Simulation summary

HSE06 (partly with r²SCAN force constants) + T-matrix run on 4H-silicon carbide, In-on-C substitution (In_C), 4H polytype, hexagonal carbon site, q = +1, 2 unpaired spins (remark: not checked against measurements; the defect's scattering is probably a little low; a charged defect's resonance can depend on the cell's size; leaves out scattering by the defect's spin or reorientation; from a small supercell, whose images affect the defect strongly) finished: lowest resonant phonon-scattering frequency (sharp or broad, from the scattering phase shifts) = 3.0 THz